First-principles data

formula  case  method  remark  result
a-In-Zn-O (cation ratio In:Zn = 2:1)  In atom (bonded to 5 O; 2.80 Å from the defect) at two interstitial H from a split H2 (charge 0; as one H on metal and a hydroxyl; the metals nearest to either H are Zn at 1.7 Å, In at 2.1 Å, In at 2.6 Å, In at 2.8 Å and In at 2.9 Å)  r²SCAN  such values missed their lab check, which had only other elements; a learned potential made the glass  QCC C_Q for In-115 162 MHz; quadrupolar asymmetry 0.76
a-In-Zn-O (cation ratio In:Zn = 5:1)  In atom (neighbours O at 2.08, 2.09, 2.12, 2.17 and 2.19 Å; nearest metal Zn at 3.26 Å; 2.47 Å from the defect) at an O vacancy (charge +2; the missing O was bonded to 3 In; nearest metals In at 2.5 Å, In at 2.6 Å, In at 2.6 Å, In at 3.4 Å and In at 3.4 Å)  r²SCAN  such values missed their lab check, which had only other elements; a learned potential made the glass; the sign means little, as η is near 1  QCC C_Q for In-115 -91 MHz; quadrupolar asymmetry 0.98
a-In-Ga-O (cation ratio In:Ga = 2:1)  In atom (bonded to 6 O; 2.93 Å from the defect) at interstitial H (charge -1; as H on metal; nearest metals In at 1.7 Å, In at 2.7 Å, In at 2.9 Å, In at 3.3 Å and In at 3.4 Å)  LAK on r2SCAN geometries  such values missed their lab check, which had only other elements; a learned potential made the glass; usually not the lowest form at this charge; includes a lasting rearrangement of the glass  QCC C_Q for In-115 127 MHz